Simulation summary

Formula, Symmetry, Case, Theory, Remark, Result
Si2GeSn, P-3m1, "neutral Si-on-Sn antisite, 32-atom cell", DFT-PBEsol, -, density of states within about 0.4 eV of the Fermi level 0.073 states/eV per atom
AsCuTe3(100), Cmc21, film 8.5 angstroms in thickness, HISS, -, ionization potential 5.21 eV
As10P2Ru4Y, P1, -, DFT (r2SCAN), -, mean distance from As to its 4 nearest neighbours 2.488 Å
Ga2Nb3W3, R32, -, DFT (r2SCAN), -, energy of formation -0.10 eV per atom
CaNb2O6Sr(100), I-42m, film 8.4 angstroms in thickness, MACE-MPA-0 (machine-learned potential), -, surface energy 0.95 J/m²
M-YTaO4, C2/c, "As substituting for O (3-fold site), 1 in 16", hybrid DFT (HSE06), -, lattice constant a 7.120 Å; lattice constant b 11.33 Å; lattice constant c 5.079 Å; mean distance from the doped site to its nearest neighbour 2.453 Å; change in volume per atom 5.741 %
Co3Ni3W2(10-10), R32, film 3.9 angstroms in thickness, DFT-PBEsol, -, work function 4.84 eV
IrPt2, -, "(10-10)-oriented film, around 12 Å thick, {211} surface in the parent cubic setting, substitutional Ag on the outermost Pt sites", DFT (r2SCAN), -, calculated band gap 0.00 eV
CdMg3O4, Pmn21, "Cu atom occupying a Mg lattice site (site 2 of 2), substitution level 1/12", DFT-PBEsol, -, calculated gap between filled and empty levels 0.109 eV
La3MgZn4, R-3m, -, DFT-PBEsol, -, volume 23.5 Å³ per atom
AlIn5Sb6, P3m1, "S atom occupying a Sb lattice site (site 4 of 6), substitution level 1/18", DFT (LDA), doubtful: it includes the strain energy of another functional's geometry, substitution energy -0.09 eV
Cu3In4Ni5, P2/m, "Ge atom occupying an In lattice site (next to 3 Cu and 7 Ni), substitution level 1/8", r2SCAN+rVV10, -, density of states within about 0.4 eV of the Fermi level 0.482 states/eV per atom
CuCo2As2O8, P-1, "(001) surface, 12.4 Å film", hybrid DFT (HSE06), -, calculated band gap 2.80 eV
Al4PAs2Sb, I-4, -, PET-OMat-S (machine-learned potential), -, bulk modulus 65 GPa
N3Ti2Zr, P-3m1, "neutral Ti vacancy defect (site 3 of 3), 48-atom cell, chemical potentials of the pure elements", r2SCAN+rVV10, -, defect formation energy 3.75 eV
VCr8, I4/mmm, "(100) surface, 17.0 Å film", hybrid DFT (HSE06), "doubtful: a missing or small moment may come from starting with too little spin, or none", work function 4.16 eV